DFT results

## atomic H adsorbed on Ru(0001) precovered with 1.9 (EtCp) per nm², 1.59 nm² cell
RPBE//rev-vdW-DF2 results
remark: the same calculation in rev-vdW-DF2 missed its lab check on clean surfaces; the clean surface's cell may differ in width
shift in adsorption energy vs. the clean surface (positive if weaker): 0.03 eV